Calculated properties

O vacancy paired with Al replacing Hf at a head-to-tail 90° domain wall parallel to (011) in the ferroelectric o-phase (Pca21) of HfO2, a twin that exchanges b and c, by the operation (a,c,b), charge +1, defect at (0.5, 0, 0.5) and (0.25, -0.25, 0.75) of the non-polar parent's cell, 3-fold O site, one defect per 74 Å² of wall / r2SCAN+rVV10 (remark: not checked against measurements; the periodic cell distorts the wall's potential step; uncorrected for its images' field, which can attract the wall) / magnitude of the defect energy difference between the two domains 0.958 eV
Ba in place of Al at the 180° domain wall on (11-20) in wurtzite AlN, the armchair inversion boundary, charge -1, one defect per 107 Å² of wall / r2SCAN on r2SCAN+rVV10 geometries (remark: not checked against measurements; uncorrected for its images' field, which can attract the wall) / magnitude of the defect energy difference between the two domains 0.000 eV